Calculations on a Mg_Ti center in cubic TiMn2Ge (Fm-3m, #225) (1 in 8) with GGA-PBEsol yield a substitution energy E_sub of 2.37 eV. Calculations on a S_Te center (site 1 of 2) in rhombohedral Y8BTe4Se3 (R-3m, #166) (1 in 8) with r2SCAN+SOC (remark: doubtful: it includes the strain energy of another functional's geometry) yield a substitution energy E_sub of -0.14 eV. With r2SCAN+SOC, we obtain for Ti substituting for Zr (9-fold site) in Zr3Ga5 (Cmcm) (1 in 12) (remark: doubtful: it includes the strain energy of another functional's geometry) a substitution energy E_sub of 0.50 eV. With GGA-PBEsol, we obtain for a Cd_Al center in cubic Ti3Al (trititanium aluminide) (Pm-3n, #223) (1 in 8) a substitution energy E_sub of 0.73 eV.